First-principles data

single hafnium atom on the (111) face of copper by r²SCAN+rVV10 → distance to the nearest Cu atom (at its lowest site) 2.41 Å, height above the clean surface's outermost atom (at its lowest site) 1.84 Å, Bader charge (at its lowest site) 1.09 e, magnitude of its Hirshfeld spin moment (at its lowest site) 0.49 μB
isolated W adatom on 2 ML of pseudomorphic Cu on Ir(111) by r²SCAN+rVV10 (remark: functionals disagree on its spin; the added element's arrangement is assumed) → distance to the nearest Cu atom (at the easiest hop's saddle) 2.43 Å, height above the clean surface's outermost atom (at the easiest hop's saddle) 1.65 Å, Bader charge (at the easiest hop's saddle) 0.26 e, magnitude of its Hirshfeld spin moment (at the easiest hop's saddle) 3.39 μB